Calculated properties

Crystal	System	Method	Remark	Result
N on O's site in amorphous Ga-Zn oxide (Ga:Zn = 5:1)	at an O site originally bonded to Ga at 1.84 Å, Ga at 1.86 Å, Ga at 2.01 Å	HSE06	a learned potential made the glass; not checked against measurements, and a related check on crystals missed; a single hole may be bound too weakly; one site in one model; may include the glass's own relaxation; includes a lasting rearrangement of the glass	transition level below conduction band (+1/0) 1.97 eV; transition level above valence band (+1/0) 1.61 eV
H interstitial defect in a-In-Ga-Sn-Zn-O (In:Ga:Sn:Zn = 2:1:1:2 at.)	simulation cell of 145 atoms, sample ID 4	DD-PBE0	a learned potential made the glass; not checked against measurements	transition level below conduction band (+1/-1, between each charge's most stable site, counting only the hydride at -1) -0.79 eV; transition level below conduction band (+1/-1, between each charge's most stable site) -0.48 eV
O at an interstitial site in amorphous Ga-Zn oxide (Ga:Zn = 1:2 at. ratio)	at a site where it rests at charge 0 as a peroxide ion, with O bonded to Zn at 1.97 Å, Ga at 2.21 Å, Zn at 2.24 Å, and O bonded to Zn at 1.93 Å, Zn at 2.00 Å	HSE06 (relaxed in HSE06)	a learned potential made the glass; not checked against measurements, and a related check on crystals missed; the RPA puts such levels lower in energy; one site in one model; includes a lasting rearrangement of the glass	transition level below conduction band (0/-2) 1.54 eV
interstitial O in amorphous InGaZnO4	at a site where it rests at charge 0 as a peroxide ion, with O bonded to Ga at 2.04 Å, Zn at 2.16 Å, In at 2.27 Å, and O bonded to Ga at 2.06 Å, Ga at 2.15 Å, In at 2.42 Å	HISS	a learned potential made the glass; not checked against measurements, and a related check on crystals missed; a single hole may be bound too weakly; one site in one model; a lower form of another sort isn't counted	transition level below conduction band (0/-1) 0.83 eV; transition level above valence band (0/-1) 2.66 eV
Zr_ad on free-standing ML h-BN	-	rev-vdW-DF2	the conduction band edge is a weakly bound state; such values missed their lab check	transition level below conduction band (+2/+1) 5.98 eV; transition level below conduction band (+1/0) 2.67 eV
interstitial H in amorphous In-Sn-Zn oxide (In:Sn:Zn = 4:1:1)	mean over samples	HISS	a learned potential made the glass; not checked against measurements	transition level below conduction band (+1/-1, between each charge's most stable site, counting only the hydride at -1) -0.99 eV
interstitially incorporated O₂ molecule in amorphous indium-zinc oxide (In:Zn molar ratio of 2:1)	void-adjacent site, where it sits as a triplet O₂ molecule at charge 0, O–Zn bond 2.45 Å, O–In bond 2.59 Å	DD-PBE0	a learned potential made the glass; not checked against measurements, and a related check on crystals missed; one site in one model; includes a lasting rearrangement of the glass	transition level below conduction band (-1/-2) 0.24 eV
interstitially incorporated O₂ molecule in amorphous indium-gallium oxide (In:Ga molar ratio of 1:5)	adjacent to a void, where the charge 0 state is a triplet O₂ molecule with no metal bound to either O	DD-PBE0	a learned potential made the glass; not checked against measurements, and a related check on crystals missed; one site in one model	transition level below conduction band (0/-2) 1.53 eV; transition level below conduction band (0/-1) 1.89 eV; transition level below conduction band (-1/-2) 1.16 eV